lead solute at the Σ3[1-10](112) symmetrical tilt grain boundary in body-centered cubic molybdenum (segregation site: most compressed Mo, boundary area per solute atom = 0.73 nm²) was studied in r2SCAN (remark: this method missed its lab check), where its segregation energy from a substitutional site in bulk Mo (negative if bound) equals -0.06 eV.
Na at the coincidence interface of Mo(001) with TiN(001) (substituting on the most compressed Mo site, one solute atom per 0.79 nm², matched at 8:9 surface cells, rotated by 45°, TiN strained by -0.7% and -0.7%) was studied in r2SCAN (remark: not checked against measurements; an idealized interface, with no sites tried inside the TiN), where its segregation energy from a substitutional site in bulk Mo (negative if bound) equals -0.72 eV.